Hf3S2Se6Zr (#6), isolated sheet, 1-layer-thick film by mTASK => hole effective mass (harmonic mean over directions) 0.236 mₑ
BiSbSeTe2 (#166) by r2SCAN+D4 => hole effective mass (harmonic mean over directions) 0.171 mₑ
ThTlTe2Br (P21/m) by DFT-PBEsol => hole effective mass (harmonic mean over directions) 0.543 mₑ, Hill shear modulus 9.93 GPa, VRH-averaged elastic modulus E 25.72 GPa, polycrystalline Poisson's ratio ν (Hill average) 0.295, longitudinal sound velocity vl (polycrystalline) 2.251 km/s
Ca3In2As4 (C2/m) by DFT-PBEsol (remark: doubtful) => hole effective mass (harmonic mean over directions) 0.209 mₑ
ordered PbS0.5Se0.5 (#69) by DFT-r2SCAN (remark: doubtful) => hole effective mass (harmonic mean over directions) 0.141 mₑ
Ba4GeO12Sn3 (#1) by DFT-PBEsol => hole effective mass (harmonic mean over directions) 4.341 mₑ
S3Si2 (#148) by r2SCAN+rVV10 => hole effective mass (harmonic mean over directions) 0.692 mₑ
I4MgV (#10) by HSE06+D3 => hole effective mass (harmonic mean over directions) 2.480 mₑ, largest local magnetic moment (spin contribution) 2.681 μ_B
BiCuS2SrTe (#63) by DFT-r2SCAN => hole effective mass (harmonic mean over directions) 0.787 mₑ
CaCdMg2Te4 (#139) by rMS-RPBEl => hole effective mass (harmonic mean over directions) 0.417 mₑ
Ba4BiOP (#107) by DFT-PBEsol => hole effective mass (harmonic mean over directions) 0.222 mₑ, Hill shear modulus 17.48 GPa, VRH-averaged elastic modulus E 45.34 GPa, C11 59.91 GPa, C12 30.49 GPa
Hg2MgSeTe3Zn (#25) by PBEsol+D3(BJ) (remark: doubtful: the gap is so narrow that the bands may be inverted) => hole effective mass (harmonic mean over directions) 0.070 mₑ
AlAs6Ga4In (#143) by DFT-PBEsol => hole effective mass (harmonic mean over directions) 0.080 mₑ
Li4N2Zn (#166) by DFT-PBEsol => hole effective mass (harmonic mean over directions) 1.190 mₑ, Hill shear modulus 47.02 GPa, VRH-averaged elastic modulus E 115.1 GPa, C11 128.0 GPa, C12 25.10 GPa
Hf2PtS3Se3 (#8) by optB88-vdW (remark: doubtful) => hole effective mass (harmonic mean over directions) 0.434 mₑ
BaBiK (#194) by DFT-r2SCAN => hole effective mass (harmonic mean over directions) 0.131 mₑ